Calculations on a Si vacancy near the interface of nitrided SiO2 on Si(110) (2.7 Å into the Si from interface 1, at a site bonded to 4 Si) with r2SCAN (remark: one site in one model; one charge is only metastable; a nearby site is lower; a lower state of another sort isn't counted; includes a wider rearrangement of the stack; its rebonding leaves an atom further out short of a bond; not converged with the cell's size; the same calculation in HSE06 missed its lab check) yield a (+2/+1) charge transition level above the Si VBM of -0.25 eV.

With r2SCAN+rVV10, we obtain for the W/o-Hf0.5Zr0.5O2/W stack in short circuit ((001)-oriented Pca2_1 film, (110)-oriented metal) (8 cation planes thick, ordered alloy, bcc W strained to fit the film, abrupt single-domain model, polarization counted from cubic fluorite, with Nb in place of the metal of the electrode's first plane at its top interface, polarized toward the top interface, planes counted from the interface that the polarization points away from) (remark: not checked against measurements) a cation–anion polar displacement along the film normal in cation plane 2 of 0.26 angstrom, a cation–anion polar displacement along the film normal in cation plane 3 of 0.27 angstrom, a cation–anion polar displacement along the film normal in cation plane 4 of 0.28 angstrom, a cation–anion polar displacement along the film normal in cation plane 5 of 0.28 angstrom, a cation–anion polar displacement along the film normal in cation plane 6 of 0.28 angstrom and a cation–anion polar displacement along the film normal in cation plane 7 of 0.28 angstrom.

With DD-RSH-CAM, we obtain for K incorporated on the Zn sublattice in ordered inverse spinel O4SnZn2 (space group P4122) (on the 4c site with 4 O neighbours at a mean 1.99 Å) (remark: a lower state may be missing; a charge may not be stable; the host's gap may be too wide; this method missed its lab check) a trap level E_t − E_v (+1/0) of 1.70 eV, a trap depth E_c − E_t (+1/0) of 3.08 eV, a trap level E_t − E_v (0/−1) of 1.85 eV and a trap depth E_c − E_t (0/−1) of 2.93 eV.

Calculations on an unsupported 6-cation-layer Hf0.5Zr0.5O2 (001) slab cleaved from the monoclinic P21/c phase (Hf and Zr in alternate planes, 2×1 cell, bare, doped with 1 Ge for Hf per 53 Å² cell, dopants in the middle layers) with r2SCAN+rVV10 (remark: not checked against measurements; its sign can depend on which middle layer the dopants took) yield a change in vacuum level difference upon doping (initially higher-E_vac face minus initially lower-E_vac face) of 0.18 eV.

Calculations on intact adsorbed TiCl4 on pristine (101) facet of anatase TiO2 (coverage 0.86 per nm²) with r2SCAN on r2SCAN+rVV10 geometries yield an adsorbate-induced vacuum level shift relative to the adsorbate-free surface of 0.77 eV.

Calculations on a surface Ta atom (bonded to 5 N and H, and to C of the adsorbate; 0.6 Å below the adsorbate-free surface's top heavy atom) beside intact adsorbed GaEt3 on clean, distorted cubic TaN(100) surface (coverage 0.65 per nm²) with r2SCAN ΔSCF on r2SCAN+rVV10 geometries (remark: its lab check passed, but had no case like this; the thin slab distorts; the surface is metastable, as it has a lower form; the slab is probably too thin, so it may be 0.4 eV off) yield a Ta 4f7/2 chemical shift referenced to the substrate's own Ta 4f7/2 line of -0.05 eV, a Ta 4f7/2 core-level shift excluding final-state screening, relative to the same line of the substrate of -0.18 eV and a final-state relaxation term in BE(Ta 4f7/2) − BE(substrate Ta 4f7/2) of 0.13 eV.

With r2SCAN, we obtain for fcc Cu Σ3(112)[1-10] symmetrical tilt grain boundary with Fe solute (one solute atom per 0.63 nm²) (remark: only its sign was checked against measurements) a solute-induced change in the work of separation per solute atom in the Rice-Wang model, lowest-energy site on either fracture surface (negative = embrittling) of 0.03 eV and a change in work of separation per unit area (solute at its most stable site on either fracture surface) of 0.01 J m⁻².

Calculations on the reaction N-H* + SiH2Me2 → N-SiHMe2* + H2 (first ligand exchange) on β-Si3N4(0001) with 6.0 NH2 and 6.0 NH per nm² (1.50 nm² cell) with transition-state theory on HSE06-D3(BJ)//r2SCAN+rVV10 (remark: r2SCAN+rVV10 missed its lab check on barriers) yield a log10 of the barrier-crossing rate in s⁻¹ per vacant site from the gas phase at 100 °C and 1 Torr of -12.9, a log10 of the barrier-crossing rate in s⁻¹ per vacant site from the gas phase at 200 °C and 1 Torr of -10.0, a log10 of the barrier-crossing rate in s⁻¹ per vacant site from the gas phase at 300 °C and 1 Torr of -8.1, a log10 of the barrier-crossing rate in s⁻¹ per vacant site from the gas phase at 400 °C and 1 Torr of -6.8, a log10 surface reaction rate constant (s⁻¹, from the adsorbed state, 100 °C) of -6.3 and a log10 surface reaction rate constant (s⁻¹, from the adsorbed state, 200 °C) of -2.5.

With LAK on r2SCAN geometries, we obtain for tantalum-doped anatase TiO2 (I41/amd), 3.12% Ti-site substitution, 9.1×10²⁰ cm⁻³ (periodic array of neutral dopants, at the undoped r2SCAN lattice, no spin-orbit coupling) (remark: not checked against measurements) an rms electron–defect scattering matrix element of the dopant multiplied by supercell volume Ω, for q = 0.66 Å⁻¹ at 0.12 eV from the conduction band edge of 4 eV Å³.

With r2SCAN, we obtain for an O atom (bonded to 4 In; to 3 In without the defect; 3.31 Å from the defect) at interstitial H (charge -1; as a hydroxyl; nearest metals In at 2.3 Å, In at 2.6 Å, In at 2.7 Å, In at 2.9 Å and In at 3.0 Å) in amorphous In2O3 (remark: such values missed their lab check; a learned potential made the glass; metals trap two of the electrons, and in HSE06 such forms are almost never as stable as charge +1; includes a lasting rearrangement of the glass; the sign means little, as η is near 1) a nuclear quadrupole coupling constant C_Q of ¹⁷O of 2.87 MHz and an electric-field-gradient (EFG) asymmetry η of 1.

Calculations on the Si-Ge pair (Si_{Al}–Ge_{Al}) in AlN (charge 0, atom: N with 3 Al at 1.87 to 1.88 Å and 1 Ge at 2.02 Å, 2.0 Å from the defect) with PBEsol ΔSCF on r2SCAN geometries (remark: such values missed their lab check) yield a change in nitrogen 1s binding energy from its perfect-crystal value of -0.14 eV.

Calculations on the 102 O atoms in amorphous In-Ga-Zn oxide (In:Ga:Zn = 2:3:1) (defect-free, quenched sample 4) with r2SCAN with semicore states (remark: such values missed their lab check; a learned potential made the glass) yield an absolute oxygen-17 quadrupolar coupling C_Q averaged over all oxygen atoms of 4.36 MHz, a mean oxygen-17 quadrupolar coupling magnitude C_Q for the 72 atoms with 3 metal nearest neighbours of 4.98 MHz and a mean oxygen-17 quadrupolar coupling magnitude C_Q for the 29 atoms with 4 metal nearest neighbours of 2.81 MHz.

Calculations on the reaction Al(N(CH3)2)2(acac)* → Al(N(CH3)2)(acac)* + N(CH3)2* on Al/Cu-terminated θ-CuAl2(101) (acac: acetylacetonate) with rev-vdW-DF2 (remark: this method puts whole depositions too far uphill) yield an energy of reaction with all species adsorbed separately of -0.37 eV.

With HSE06, we obtain for near-interface V_Ga, fully strained (pseudomorphic) Al0.25Ga0.75N on GaN(0001) (6.1 Å into the Al0.25Ga0.75N from interface 2, the N face, (000-1), of GaN against Al0.25Ga0.75N, at a site bonded to 4 N) (remark: one site in one model; a broken-symmetry spin state) a total spin magnetic moment (q = +1) of 0.00 Bohr magnetons, a nearest N–N spacing across the vacancy for q = +1 of 3.59 angstrom and a largest atomic Hirshfeld spin population, on N, charge state +1 of -0.75 Bohr magnetons.

Calculations on an O atom (bonded to 2 Si at 1.63 to 1.64 Å with an angle of 166°; 2.8 Å from the defect's centre; 2.8 Å into the amorphous SiO2 from the Si/SiO2 interface at the channel's upper face) at interstitial H (charge 0; spin moment 1 μB; 1.3 Å into the amorphous SiO2 from the Si/SiO2 interface at the channel's upper face) in a stack of ZrO2-on-SiO2 dielectric stack on the (001) surface of silicon with PBEsol ΔSCF on HSE06 geometries (remark: atoms' shifts narrowly missed their lab check; one small model of the interface; the mean of any spin-split line) yield a ΔE_B(O 1s) relative to the same atom in the defect-free system of -0.03 eV.

With BEEF-vdW on rev-vdW-DF2 geometries, we obtain for an ordered monolayer of the phosphonic acid C12H27O3P (R-PO(OH)2 → RPO3* + H2, R = dodecyl) on bare Ni(111) (4.81 molecules per nm², 1 per cell) (remark: not checked against measurements) a per-molecule reaction energy ΔE_r (from the uncoated surface and gaseous reactant, ΔE_r < 0 favorable) of -0.84 eV and a bare-surface work function Φ_0 of 5.28 eV.

Calculations on Re incorporated on the Si sublattice in 4H-CSi (4H polytype, charge 0, spin 1/2, on the hexagonal site of Si, about Cs symmetry, nucleus: Si with 4 C at 1.88 to 1.90 Å, 3.1 Å from the atom with the most spin, mean of 2 alike) with DD-PBE0 on HSE06 geometries (remark: a mean over unlike nuclei or directions; the isotropic part lacks core polarization) yield an isotropic part of the ²⁹Si hyperfine tensor of -45.1 MHz and a ²⁹Si dipolar hyperfine coupling T (A∥ = a_iso + 2T) of -3.81 MHz.

With r2SCAN, we obtain for Mo5Si3 (space group I4/mcm) (W5Si3-type structure, in tension along [001], other stresses relaxed) (remark: past the first instability in r2SCAN) an ε_trans (⊥ load, ⊥ [100]) at ε_axial = +25% of -4.8 %, an ε_trans (⊥ load, ⊥ [100]) at ε_axial = +27.5% of -5.1 %, an ε_trans (⊥ load, ⊥ [100]) at ε_axial = +30% of -5.4 %, an ε_trans (⊥ load, ⊥ [100]) at ε_axial = +32.5% of -5.7 %, an ε_trans (⊥ load, ⊥ [100]) at ε_axial = +35% of -6.0 % and an ε_trans (⊥ load, ⊥ [100]) at ε_axial = +37.5% of -6.3 %.

Calculations on the gas-phase dissociative ionization e⁻ + Se(NEt2)(OH) → Se(OH)⁺ + NEt2 + 2 e⁻ with r2SCAN-D4//ωB97X-D3(BJ) (remark: not checked against measurements) yield a thermodynamic threshold energy at 0 K of 11.12 eV.

With PBEsol ΔSCF on r2SCAN+rVV10 geometries, we obtain for a C atom (bonded to 2 C and O, and to Ru of the surface; one of 2 alike) of intact adsorbed acetylacetone (enol) on bare RuAl(110) (coverage 1.00 per nm²) (remark: not checked against measurements) a core-level C 1s binding-energy shift (relative to C bonded to O and 2 C in gaseous Hacac, C-O 1.25 Å, C-C 1.43 to 1.50 Å, after adding the adsorbate-free surface's work function) of -2.05 eV.

With HISS, we obtain for a vacancy on the Ga site near the interface of SiO2 and GaN (1-100) (1.5 Å into the GaN from interface 2, at a site bonded to 4 N) (remark: one site in one model; the same calculation in HSE06 missed its lab check) a (0/-1) charge transition level above the VBM of GaN of 1.79 eV and a (-1/-2) charge transition level above the VBM of GaN of 2.20 eV.

Calculations on Rh on In's site in In3AlAs4 (space group P-43m) (an ordered alloy) with HSE06 yield a luminescence band width at 300 K for capture of an electron by the defect with charge +1 of 0.24 eV.

With r2SCAN on HSE06 geometries, we obtain for the Sc-C pair (Sc_{Hf}–C_{O}) in m-HfO2 (charge 0, spin 1/2, on the O site with 3 Hf at a mean 2.08 Å, about C1 symmetry, nucleus: Hf with 6 O at 2.01 to 2.29 Å and 1 C at 2.49 Å, 2.49 Å from the atom with the most spin) (remark: the isotropic part lacks core polarization) an isotropic hyperfine coupling constant of ¹⁷⁷Hf of 78.5 MHz and an axial part (A∥ − A_iso)/2 of the ¹⁷⁷Hf hyperfine tensor of 6.44 MHz.

With HSE06 on r2SCAN geometries, we obtain for an O atom (bonded to 2 In, 1 Ga and 1 Zn; 3.65 Å from the defect) at interstitial H (charge -1; as H on metal; nearest metals Ga at 1.6 Å, In at 2.2 Å, Zn at 2.6 Å, Zn at 2.7 Å and Ga at 3.6 Å) in a-InGaZnO (In:Ga:Zn = 1:1:2) (remark: such values missed their lab check; a learned potential made the glass; usually not the lowest form at this charge; includes a lasting rearrangement of the glass) a nuclear quadrupole coupling constant C_Q of ¹⁷O of 2.96 MHz.

With a mean-field microkinetic model on rev-vdW-DF2 (worse than guessing on published processes), we obtain for two-step (AB) thermal ALD of Pt on single-crystal Pt(111), A = Pt(CH3)2(CO)2, B = O3 (doses: 10 Pa for 2 s then 100 Pa for 10 s, with 5 s purges) (remark: this model missed its lab check; the model has no sink for the precursor's carbon, so any that stays limits growth; saturation is unsure, as dense layers rebuild the surface; self-limited growth) a net number of Pt atoms deposited per unit area per cycle at 100 °C of 10 atoms/nm², a net number of Pt atoms deposited per unit area per cycle at 200 °C of 8.2 atoms/nm², a net number of Pt atoms deposited per unit area per cycle at 300 °C of 6.0 atoms/nm² and a net number of Pt atoms deposited per unit area per cycle at 400 °C of 5.1 atoms/nm².

With r2SCAN+rVV10 with HSE06 band edges, we obtain for Re incorporated on the Bi sublattice in BiSbTe3 (space group P2/m) (an ordered alloy) (remark: a charge may not be stable; this method missed its lab check) a lower end of the stable charge-state range of -1 e.

With r2SCAN+rVV10, we obtain for Sc-substituted polar orthorhombic HfO2 with Sc on 6.25% of cation sites and 1.56% of the O sites vacant to compensate it ((001) film at +2% biaxial strain, one quasi-random Hf30Sc2O63 cell) a mean bond distance of O to its bonded neighbours of 2.140 angstrom.

Calculations on the initial complex formed between Ti(CH3O)2Cl2 and CH3OH in the gas phase before protolytic cleavage to Ti(CH3O)3Cl and HCl (singlet) with r2SCAN-D4//ωB97X-D3(BJ) (remark: not checked against measurements) yield an enthalpy at 298 K with respect to the infinitely separated reactants of -50.9 kJ mol⁻¹.

With PBEsol at r2SCAN's lattice, we obtain for the C-Al pair (C_{O}–Al_{Zr}) in m-O2Zr (charge +1, at a 3-fold site of O, C1 symmetry, local vibrational mode: the only one, an asymmetric O-C-Al stretch) (remark: its lab check passed, but had no case like this) a harmonic frequency ω of 981 1/cm.

Calculations on the etch step (*O)3SiF + HF(g) + HF(g) → (*O)2SiF2 + *OH + HF(g) (HF breaking the Si-O back bond, with a second HF as the proton's relay) on α-SiO2 (cristobalite) (101) functionalized with 4.9 NH2 groups per nm² (1.63 nm² cell) with transition-state theory on HSE06-D3(BJ)//r2SCAN+rVV10 (remark: r2SCAN+rVV10 missed its lab check on barriers; the products lie above the transition state; the surface is metastable, as it has a lower form) yield a log10 of the elementary-step rate constant in s⁻¹ from the adsorbed state at T = 25 °C of -13.2, a log10 of the elementary-step rate constant in s⁻¹ from the adsorbed state at T = 250 °C of -2.5 and a log10 of the elementary-step rate constant in s⁻¹ from the adsorbed state at T = 600 °C of 3.2.

Calculations on an O atom (bonded to 3 In; 3.68 Å from the defect) at an O vacancy with one H 3.4 Å away (charge -1; as H on metal; the missing O was bonded to 3 In and 1 Zn; the metals nearest to the vacant site are In at 1.7 Å, In at 2.0 Å, In at 2.4 Å, In at 2.5 Å and Zn at 3.7 Å) in a-InZnO (In:Zn = 5:1) with r2SCAN (remark: such values missed their lab check; a learned potential made the glass; the structure isn't a minimum in HSE06; it may ionize in a larger cell; metals trap two of the electrons, and in HSE06 such forms are almost never as stable as charge +1) yield a nuclear quadrupole coupling constant C_Q of ¹⁷O of 5.24 MHz and an electric-field-gradient (EFG) asymmetry η of 0.16.

With LAK on r2SCAN geometries, we obtain for an O atom (bonded to 2 Ga and 2 Zn at 1.88 to 2.37 Å) in a-GaZnO (Ga:Zn = 2:1) (defect-free, quenched sample 5) (remark: such values missed their lab check; a learned potential made the glass) a nuclear quadrupole coupling constant C_Q of ¹⁷O of 5.57 MHz.